DFT results

Task: estimate the r2SCAN+rVV10 result for LuKPo₂ (P6₃/mmc, #194).
Answer: electron mass (in the ab plane) 0.39 m_e and electron mass (along c) 0.75 m_e